| Compound | Symmetry | Case | Method | Remark | net spin moment [μB per atom] |
|---|---|---|---|---|---|
| Mn4AgC2As | P-6m2 | - | r²SCAN | - | 1.25 |
| Ba2PbMnO6 | P-3m1 | spins 120° spiral | LDA+U | - | 0.00 |
| Cd2Fe3Ge | R-3m | - | r²SCAN | - | 1.22 |
| Ni7Pt | P-6m2 | biaxial ε∥ = -2.4%, (0001) plane | r²SCAN | - | 0.65 |
| V5MnFe4 | P4/mmm | - | r²SCAN | doubtful | 0.36 |
| RhCo5 | P-62m | - | HSE06 | - | 1.76 |
| rutile VO2 | P42/mnm | +2.4% uniaxial strain along [110] | OFR2 | - | 0.33 |
| FeNi4Pd4 | I4/mmm | - | AM05 | - | 0.79 |
| InMnVCl6 | P312 | - | PBEsol | - | 0.78 |
| Au7Co | I4/mmm | - | vdW-DF2 | not the ground state | 0.20 |
| C4Cr2HfTa | P2/m | - | LDA | not the ground state | 0.22 |
| Fe3MnNiPt | Pmm2 | pressurized to 2.5 GPa | r²SCAN | - | 2.17 |
| In9Mn3Y | C2/m | - | r²SCAN | - | 0.82 |
| FeNi5 | P4/mmm | biaxial ε∥ = +2%, (001) plane | PBEsol | - | 0.95 |
| Cs4IrS4 | C2/m | uniaxial strain ∥ [100]: +3%, transverse dimensions constant | r2SCAN+D3(BJ) | not the ground state | 0.33 |
| CoMnS4V | Cm | ↑↑↓ spin order | HSEsol | - | 0.11 |